DFT results

## (001)-oriented polar orthorhombic HfO2 (space group Pca2_1) between short-circuited (110)-oriented tungsten electrodes, 8 cation planes thick, bcc W strained to fit the film, abrupt single-domain model, polarization counted from cubic fluorite, with 1/2 N added for each outermost cation at its top interface, polarized toward the top interface, at the interface that the polarization points toward
r2SCAN+rVV10 results
remark: not checked against measurements
z(outermost O) − z(outermost cations) in the film (z pointing outward): 0.90 Å

## polar o-phase (Pca21) Hf0.5Zr0.5O2 (111) layer between two grounded Rh (111) contacts, 6 cation planes thick, ordered alloy, fcc Rh strained to fit the film, abrupt single-domain model, polarization counted from cubic fluorite, with 1/2 O removed and 1/2 N added for each outermost cation at its top interface, polarized away from the top interface, at the interface that the polarization points away from
r2SCAN+rVV10 results
remark: not checked against measurements
z(outermost O) − z(outermost cations) in the film (z pointing outward): 0.67 Å

## orthorhombic (Pca2_1) ZrO2(001) ferroelectric capacitor with Ti-terminated TiN(111) electrodes at zero bias, 8 cation planes thick, rock-salt TiN strained to fit the film, abrupt single-domain model, polarization counted from cubic fluorite, with 1/2 O added and 1/2 H added for each outermost cation at its top interface, polarized away from the top interface, at the interface that the polarization points away from
r2SCAN+rVV10 results
remark: not checked against measurements
z(outermost O) − z(outermost cations) in the film (z pointing outward): 1.78 Å